formula, space group, method, result
SnZnSe, R3m, DFT-PBEsol, formation energy 0.17 eV per atom
L12 Cu3Pd, -, LDA (VWN), density of states within about 0.2 eV of the Fermi level 0.393 states/eV per atom; mean Fermi velocity 6.784 10⁵ m/s